Computed values

HSE06 + transition-state theory with r2SCAN prefactors gives an O vacancy holding one H in amorphous In-W oxide (In:W = 14:1) (site-averaged value) (remark: a learned potential made the glass; not checked against measurements; only 4 of 12 sites gave a value; in r2SCAN it would probably ionise first at some sites) a log10 of the lowest-barrier hop's rate per second (charge +1, the O about the H rearrange, at 100 °C) of 6.7, a log10 of the lowest-barrier hop's rate per second (charge +1, the O about the H rearrange, at 250 °C) of 8.5 and a log10 of the lowest-barrier hop's rate per second (charge +1, the O about the H rearrange, at 400 °C) of 9.6.